formula	system	method	shortest Mg-Ni distance [Å]	shortest Mg-Mg distance [Å]	shortest Mg-Al distance [Å]	expansion normal to the boundary, relative to the clean one [Å]
Mg substituting for Al at the Σ5 (310)[001] symmetric tilt grain boundary in CsCl-type NiAl	3.86 solute atoms per nm²	DFT (r2SCAN)	2.69	2.86	2.97	0.11